Q: What does r2SCAN give for La5MgS8 (lanthanum magnesium sulfide) (space group I-4, #82)?
A: The nearest-neighbour Mg–S distance is 2.69 angstrom and the nearest-neighbour La–S distance is 2.86 angstrom.

Task: estimate the r2SCAN result for BaMgCu intermetallic (space group I4/mmm, #139).
Answer: ε2^inter(0.5 eV) 76, ε2^inter(0.75 eV) 35, ε2^inter(1 eV) 27, ε2^inter(1.25 eV) 24, ε2^inter(1.5 eV) 16 and ε2^inter(2 eV) 7.1